With DFT (LDA), we obtain for Mg4SnSiO8 (space group F-43m) (remark: doubtful: it includes the strain energy of another functional's geometry) a mixing energy relative to Mg₂SiO₄ and Mg₂SnO₄ in the Fd-3m structure of 27.99 meV atom⁻¹.